{"formula": "NbSe2 (0001) [P63/mmc] on top of RbErS2 (0001) [R-3m]", "xc": "r2SCAN+rVV10", "shortest film–substrate distance [Å]": 3.32, "interfacial dipole shift [eV]": 4.03}
{"formula": "Ta2Si (101) [I4/mcm] on top of LiOH (001) [P4/nmm]", "xc": "r2SCAN+rVV10", "shortest film–substrate distance [Å]": 2.15, "interfacial dipole shift [eV]": 3.54}
{"formula": "SrMg (100) [Pm-3m] on top of KLaO2 (10-14) [R-3m]", "xc": "r2SCAN+rVV10", "shortest film–substrate distance [Å]": 1.99, "interfacial dipole shift [eV]": 2.38}
{"formula": "Fm-3m Ag(111) on Fd-3m Ca2Ta2O7(110)", "xc": "r2SCAN+rVV10", "shortest film–substrate distance [Å]": 2.34, "interfacial dipole shift [eV]": 0.50}
{"formula": "Ni2Si (001) [Pnma] on top of MnTiO3 (10-14) [R-3]", "xc": "r2SCAN+rVV10", "shortest film–substrate distance [Å]": 1.92, "interfacial dipole shift [eV]": 0.27}
{"formula": "MnPd (001) [P4/mmm] on top of BaMgF4 (010) [Cmc21]", "xc": "r2SCAN+rVV10", "shortest film–substrate distance [Å]": 2.54, "interfacial dipole shift [eV]": 0.79}
{"formula": "AuZn (110) [Pm-3m] on top of AlP (110) [F-43m]", "xc": "r2SCAN+rVV10", "shortest film–substrate distance [Å]": 2.39, "interfacial dipole shift [eV]": 0.16}
{"formula": "Cmcm VB(010) on P4/nmm SnO(001)", "xc": "r2SCAN+rVV10", "shortest film–substrate distance [Å]": 2.53, "interfacial dipole shift [eV]": -0.34}
{"formula": "Ni3Si (110) [Pm-3m] on top of KNbO3 (010) [Amm2]", "xc": "r2SCAN+rVV10", "shortest film–substrate distance [Å]": 1.83, "interfacial dipole shift [eV]": 0.26}
{"formula": "FePd (101) [P4/mmm] on top of BeO (0001)A [P63mc]", "xc": "r2SCAN+rVV10", "shortest film–substrate distance [Å]": 1.91, "interfacial dipole shift [eV]": -0.18}
{"formula": "Pm-3m Cu3Au(100) on P63/mmc SrCuAs(10-10)", "xc": "r2SCAN+rVV10", "shortest film–substrate distance [Å]": 2.33, "interfacial dipole shift [eV]": 0.94}
{"formula": "Cd (0001) [P63/mmc] on top of Sr2PdO3 (001) [Immm]", "xc": "r2SCAN+rVV10", "shortest film–substrate distance [Å]": 2.39, "interfacial dipole shift [eV]": 1.63}
{"formula": "CdTe (110) [F-43m] on top of Au2O3 (110) [Fdd2]", "xc": "r2SCAN+rVV10", "shortest film–substrate distance [Å]": 1.83, "interfacial dipole shift [eV]": -0.99}
{"formula": "SrPd2 (100) [Fd-3m] on top of AgCuS (010) [Cmcm]", "xc": "r2SCAN+rVV10", "shortest film–substrate distance [Å]": 2.39, "interfacial dipole shift [eV]": -2.63}
{"formula": "C2/m Ta2Te3(20-1) on F-43m BeTe(110)", "xc": "r2SCAN+rVV10", "shortest film–substrate distance [Å]": 3.70, "interfacial dipole shift [eV]": 0.09}
{"formula": "Pnma IrGe(001) on I41/a CaMoO4(001)", "xc": "r2SCAN+rVV10", "shortest film–substrate distance [Å]": 1.94, "interfacial dipole shift [eV]": 0.46}
{"formula": "AlGaAs2 (001) [P-4m2] [zincblende (100)] on top of ZnGeAs2 (100) [I-42d], fit 3", "xc": "r2SCAN+rVV10", "shortest cross-interface distance d_min [Å]": 2.40}
{"formula": "MoTe2 (001) [P21/m] on top of InAs (110) [F-43m]", "xc": "r2SCAN+rVV10", "shortest film–substrate distance [Å]": 3.57, "interfacial dipole shift [eV]": -0.06}
{"formula": "ZrRh3 (111) [Pm-3m] on top of Si2N2O (100) [Cmc21]", "xc": "r2SCAN+rVV10", "shortest film–substrate distance [Å]": 2.10}
{"formula": "WB (001) [I41/amd] on top of HgCdTe2 (001) [P-4m2] [zincblende (100)]", "xc": "r2SCAN+rVV10", "shortest film–substrate distance [Å]": 2.47, "interfacial dipole shift [eV]": 0.29}
{"formula": "Co2MnSi (111) [Fm-3m] on top of NaYS2 (0001) [R-3m]", "xc": "r2SCAN+rVV10", "shortest film–substrate distance [Å]": 2.33}
{"formula": "Ir2P (100) [Fm-3m] on top of MgTe (11-20) [P63mc]", "xc": "r2SCAN+rVV10", "shortest film–substrate distance [Å]": 2.60, "interfacial dipole shift [eV]": 0.92}
{"formula": "NiSi (001) [Pnma] on top of 4H SiC (11-20)", "xc": "r2SCAN+rVV10", "shortest film–substrate distance [Å]": 1.82, "interfacial dipole shift [eV]": -0.42}
{"formula": "I41/amd YSi2(001) on F-43m YPtSb(110)", "xc": "r2SCAN+rVV10", "shortest film–substrate distance [Å]": 2.42, "interfacial dipole shift [eV]": 0.86}
{"formula": "TaN (100) [Fm-3m] on top of Cu2CdSiTe4 (001) [I-42m]", "xc": "r2SCAN+rVV10", "shortest film–substrate distance [Å]": 1.98, "interfacial dipole shift [eV]": -0.75}
{"formula": "Fddd TiGe2(010) on P-3m1 MgAl2C2(0001)", "xc": "r2SCAN+rVV10", "shortest film–substrate distance [Å]": 2.06, "interfacial dipole shift [eV]": 1.22}
{"formula": "YCu5 (0001) [P6/mmm] on top of YPO4 (110) [I41/amd]", "xc": "r2SCAN+rVV10", "shortest film–substrate distance [Å]": 2.24, "interfacial dipole shift [eV]": 0.25}
{"formula": "YbHg (100) [Pm-3m] on top of SiSe2 (010) [Ibam]", "xc": "r2SCAN+rVV10", "shortest film–substrate distance [Å]": 2.83, "interfacial dipole shift [eV]": -1.33}
{"formula": "Ti5Al2C3 (0001) [R-3m] on top of TiO2 (101) [P42/mnm]", "xc": "r2SCAN+rVV10", "shortest film–substrate distance [Å]": 1.93, "interfacial dipole shift [eV]": 0.18}
{"formula": "ZrSi (001) [Cmcm] on top of Si2N2O (110) [Cmc21]", "xc": "r2SCAN+rVV10", "shortest film–substrate distance [Å]": 1.98, "interfacial dipole shift [eV]": -0.99}
{"formula": "PtTe (0001) [R-3m] on top of CaSb2O6 (10-11) [P-31m]", "xc": "r2SCAN+rVV10", "shortest film–substrate distance [Å]": 2.90, "interfacial dipole shift [eV]": -0.84}
{"formula": "Zr2InN (0001) [P63/mmc] on top of CeO2 (111) [Fm-3m]", "xc": "r2SCAN+rVV10", "shortest film–substrate distance [Å]": 2.03, "interfacial dipole shift [eV]": 0.16}